formula	space group	functional	valence spin splitting [meV]	valence spin splitting coefficient α [eV Å]	conduction spin splitting [meV]	conduction spin splitting coefficient α [eV Å]
Ag3KTe2	C2/m	r2SCAN+SOC	0.00	0.00	0.00	0.00
NaH4I	Immm	r2SCAN+SOC	0.00	0.00	0.00	0.00